First-principles data

At the r2SCAN level, a single H2O inserted as an intact molecule or an OH pair into an a-InGaZnO4 model cooled at 3 K/ps (charge 0, as two hydroxyls, with O bonded to In at 2.18 Å, In at 2.31 Å, Zn at 2.38 Å, and O bonded to Zn at 2.05 Å, In at 2.12 Å, In at 2.38 Å) (remark: a learned potential made the glass) shows a largest harmonic vibrational wavenumber with only the defect atoms free to move of 3464 cm⁻¹ and a mean Bader charge on those oxygen atoms of -1.27 e.